Calculated properties

the pre-reaction complex of the gas-phase ligand exchange InH(CH3)2 + BH3 → InH2(CH3) + BH2CH3 (S = 0) was studied in ωB97X-D3(BJ), where its In-C bond length (bond that breaks during the reaction) equals 2.12 Å, its Mayer bond order of the reaction's scissile In–C bond equals 1.10, its B-H bond length (bond that breaks during the reaction) equals 1.28 Å, its Mayer bond order of the reaction's scissile B–H bond equals 0.65, its In-H bond distance (bond that forms during the reaction) equals 1.99 Å and its In-H Mayer bond order (bond formed by the reaction) equals 0.30.
Within ωB97X-D3(BJ), the In(CH3)2(OH) + H2O → In(CH3)(OH)2 + CH4 TS (protolysis, gas phase) (S = 0 pathway) is found to have a r_In–C (breaking bond) of 2.38 Å, a MBO of the breaking In–C bond of 0.55, a r_H–O (breaking bond) of 1.25 Å, a MBO of the breaking H–O bond of 0.44, a length of the forming In–O bond of 2.17 Å and an In–O Mayer bond order (forming bond) of 0.53.
the transition state for protolytic elimination of CH4 from In(CH3)3 + (CH3)3CNH2 to form In((CH3)3CNH)(CH3)2 in the gas phase (S = 0 pathway) was studied in ωB97X-D3(BJ), where its r_In–C (breaking bond) equals 2.46 Å, its MBO of the breaking In–C bond equals 0.50, its r_H–N (breaking bond) equals 1.33 Å, its MBO of the breaking H–N bond equals 0.38, its length of the forming In–N bond equals 2.19 Å and its In–N Mayer bond order (forming bond) equals 0.50.